Calculated properties

Cs4LiAgV2O8 (space group #8)
functional: DFT-PBE
remark: doubtful: it includes the strain energy of another functional's geometry
energy of mixing from Cs2LiVO4 and Cs2AgVO4 in the Cmc21 structure: 4.714 meV/atom